Simulation summary

tetragonal Ba5 Ga1 Zn4 [P4/mmm, no. 123]; MACE-MPA-0 (machine-learned potential); G_Hill: 17.67 GPa; E_VRH: 43.42 GPa; elastic tensor component C11: 47.97 GPa; elastic tensor component C12: 15.64 GPa; elastic tensor component C13: 16.33 GPa; elastic tensor component C33: 47.19 GPa
BaSrAg2Sb2Se6 [Pm]; DFT-PBEsol; volume: 26.4 Å³/atom
hexagonal zirconium monoxide [P-62m, no. 189], Zn_Zr (6-fold site), 1 in 18; HSEsol; density of states within about 0.4 eV of the Fermi energy: 0.181 states/eV per atom
YSc2Zn [P4/mmm], neutral Y-on-Zn antisite, 32-atom cell; DFT-PBEsol; density of states within about 0.4 eV of the Fermi energy: 1.304 states/eV per atom
MnAlSi [Pnma]; DFT-PBEsol (remark: doubtful); electron band mass: 1.24 m0
Ba8Bi5Se [I-4], neutral He interstitial, 28-atom cell, from the pure elements; DFT-r2SCAN; E_form: 0.52 eV
monoclinic Ni2 Pd1 Se2 [C2/m, no. 12]; MS-B86bl; density of states within about 0.4 eV of the Fermi energy: 0.705 states/eV per atom
AgCuHgGeTe4 [I-4], In substituting for Ge, 1 in 4; DFT-HSE06; calculated largest energy gap near the Fermi level: 0.259 eV; calculated energy gap between occupied and unoccupied states: 0.000 eV
Hf2Ta2SSe7 [P3m1], Nb substituting for Ta (next to 3 S and 3 Se), 1 in 6; rVV10; substitutional energy: -0.16 eV
rhombohedral Mo5 N6 W1 [R32, no. 155], V_Mo^0 (site 3 of 3), 48-atom cell, from the pure elements; DFT-r2SCAN; E_form: -1.22 eV
orthorhombic Hf1 N5 Nb1 Zr3(010) slab [Imm2, no. 44], 9.0 Å film; DFT-r2SCAN; work function φ: 2.24 eV
monoclinic S4 Sn2 Te2 Ti1 [Cm, no. 8]; r2SCAN+D3(BJ); volume: 26.4 Å³/atom